Computed values

formula & symmetry & system & theory & remark & result \\
\hline
In-Ga-Zn oxide (amorphous, 4:1:1 metal atomic ratio) & - & O atom (bonded to 3 In and 1 Ga; 2.99 Å from the defect) at an O vacancy holding one H (charge +1; as H on metal; the missing O was bonded to 3 In and 1 Ga; nearest metals In at 2.2 Å, In at 2.3 Å, Zn at 2.8 Å, In at 2.8 Å and Ga at 3.3 Å) & HSE06 on r2SCAN geometries & such values missed their lab check; a learned potential made the glass & ¹⁷O C_Q -2.19 MHz \\
HCl-induced Si–O bond scission in Si(CH$_3$)$_3$–OSiH$_3$ (low-k OSG cluster model) in water & - & extra explicit H2O: 3, etchant: 1 mol/L, preassociated, pathway: direct, no adduct & PBE0-D3(BJ)/SMD//B3LYP-D4 & this method missed its lab check; the change with temperature is unreliable & lg(k/s⁻¹) per bond from Eyring theory at 80 °C and c(preassociated etchant) = 1 mol/L -2.5 \\
aqueous cleavage of the Si-O bond of Si((CH2)3NH2)(OH)2-OSiH3 (a cluster model of a low-k film or a silane's monolayer) by HF2⁻ & - & microsolvated by 3 extra waters, 1 mol/L etchant, associative route & ωB97M-V/SMD//B3LYP-D4 & this method missed its lab check & reactant-complex free energy at 25 °C, referenced to the free reactants -8.6 kJ/mol; free energy of the Si–F bond-forming transition state TS1 relative to the isolated reactants at 25 °C 26.3 kJ/mol; G$_{rel}$ of the intermediate (adduct, 25 °C, separated reactants as reference) 13.6 kJ/mol; Gibbs energy of the Si–O cleavage transition state (TS2) at 25 °C measured from the reactants at infinite separation 43.0 kJ/mol; Gibbs free energy change from the separated reactants to the product complex at 25 °C 12.0 kJ/mol \\
gas-phase reaction Ir(hfac)(cod) + NH3 → Ir(NH2)(cod) + Hhfac & - & cod: 1,5-cyclooctadiene, hfac: hexafluoroacetylacetonato & r2SCAN-D4//PBE0-D3(BJ) & not checked against measurements; a species has a lower, rearranged form & reaction enthalpy ΔH$_r$ at T = 298 K 197.1 kJ/mol \\
hydroxylated MgO(111), with 13.1 bridging OH per nm² & - & band of the symmetric C-H stretch of CH3 bonded to Si (3 modes per cell) at the reacting site after the step O-H* + SiMe3(NMe2) → O-SiMe3* + HNMe2, 0.9 nm² cell & rev-vdW-DF2 & such values missed their lab check in r2SCAN+rVV10; the product may have lower forms & mean harmonic wavenumber weighted by IR intensity 2913 cm⁻¹ \\
gas-phase reaction Pt(MeCp)Me3 + H2O → Pt(MeCp)Me2(OH) + CH4 & - & - & ωB97M(2)//PBE0-D3(BJ) & not checked against measurements; the barrier from the reactants' complex may be much higher & Δ‡H (one step, 298 K, from separated reactants) 188.2 kJ/mol \\
beta-silicon nitride & - & pair made of a N vacancy and H in an interstitial position, charge -1, spin 1/2, on the N site with 3 Si at a mean 1.74 Å, about C1 symmetry, nucleus: Si with 4 N at 1.73 to 1.74 Å, 3.08 Å from the atom with the most spin & HSE06 & this charge is never the stable one & spin density integrated over the atom's Voronoi cell 0.015 electrons; site-projected net spin of s character (PAW sphere) 0.005 electrons; spin-up minus spin-down p occupation in the atom's PAW sphere 0.007 electrons; d-projected spin magnetization within the atom's PAW sphere 0.002 electrons \\
an adlayer of CO on Si-terminated IrSi(011) (axes b < a < c) & - & 1.57 nm² cell & rev-vdW-DF2 & the surface itself rearranges; a forced packing, past saturation & work function at a coverage of 14.0 per nm² 5.05 eV; layer-averaged Bader charge of the adsorbates at a surface density of 14.0 nm⁻² -0.33 e \\
hydroxylated ($\bar{1}$11) surface of monoclinic ZrO$_2$ with 4.5 bridging OH groups per nm² & - & surface Zr atom (bonded to 6 O, and to O of the adsorbate; 1.7 Å below the adsorbate-free surface's top heavy atom) beside reacted CF3COOH (split into C2F3O2 (on Zr) and H (on O)), adsorbed at a surface density of 0.75 × 10¹⁴ per cm² & PBEsol ΔSCF on r2SCAN+rVV10 geometries & its lab check passed, but had no case like this; other products may be lower; less sure for a transition metal in a compound & ΔBE(Zr 3d5/2) vs. the substrate peak 0.19 eV \\
zinc-blende GeSi & F-43m & Ni on Ge's site & r2SCAN with HSE06 band edges & unreliable, as a larger cell changes the relaxation energy greatly; this method missed its lab check on levels & mean phonon energy ħω for electron capture at q = 0 32 meV \\
PdSi & Pnma & 0.2 at.% excess Pd & RPBE + transition-state theory with r2SCAN vibrations & the same calculation in r2SCAN missed its lab check on diffusion in compounds; a lower path may exist & local Arrhenius slope at 300 °C, as an activation energy, of the net-transport (not tracer) diffusivity of Si in the b direction 0.84 eV; log10 D_Si (cm²/s) at 100 °C, ∥ b, net transport, not tracer -15.2; log10 D_Si (cm²/s) at 300 °C, ∥ b, net transport, not tracer -11.2; log10 D_Si (cm²/s) at 400 °C, ∥ b, net transport, not tracer -10.1 \\
interstitial F at the (113) twin boundary in C54 TiSi2 & - & one solute atom per 0.72 nm², with a the shortest axis and c the longest & r²SCAN & not checked against measurements; the fracture surfaces are metastable & change in ideal work of separation per segregant atom, Rice-Wang thermodynamic model, segregant at its most favourable site on either fracture surface (negative if embrittling) -2.81 eV; ΔW$_{sep}$ (solute at its lowest-energy fracture-surface site) -0.63 J m⁻²; fracture-surface segregation energy, lowest over the sites of both surfaces, relative to interstitial solute in bulk TiSi$_2$ (negative = attractive) -5.39 eV \\
two-atom system of uncharged Mg and Y in free space & - & lowest electronic state found, relative to the separated-atom limit & scalar-relativistic Hartree-Fock & not checked against measurements & interaction energy at a separation of 3 Å 0.406 eV \\
ordered Hf$_{0.5}$Zr$_{0.5}$O$_2$ & Pc & C incorporated on the O sublattice, polar orthorhombic phase, Hf and Zr in alternate (001) planes, charge -1, spin 1/2, on the O site with 2 Hf and 2 Zr at a mean 2.19 Å, about C1 symmetry, nucleus: Zr with 6 O at 2.04 to 2.32 Å and 1 C at 2.19 Å, 2.19 Å from the atom with the most spin & HSE06 & this charge is never the stable one; the isotropic part lacks core polarization & b(⁹¹Zr) (axial hf coupling, A∥ = a + 2b) -8.80 MHz \\
the reaction NH3* → NH2* + H* on Mo(110) precovered with 8.9 Cl per nm² & - & 1.12 nm² cell & optB88-vdW//rev-vdW-DF2 & the same calculation in rev-vdW-DF2 missed its lab check on clean surfaces' barriers; the layer rearranges into a higher form than its reference, and a lower one may exist; the barrier may be too high, as the path starts above the reactants' lowest state & barrier height from the adsorbed reactant to the transition state 1.37 eV; E$_a$ of the reverse step, with the products adsorbed apart as the reference 1.25 eV \\
H$_2$S on pristine cubic (bixbyite) In$_2$O$_3$(111) & - & adsorbed without dissociation, 0.56/nm² & r2SCAN+rVV10 & at best metastable, as a reacted form is lower in r2SCAN+rVV10 & net atoms-in-molecules (Bader) charge on the adsorbate 0.09 e; vacuum energy level shift on adsorption -0.20 eV \\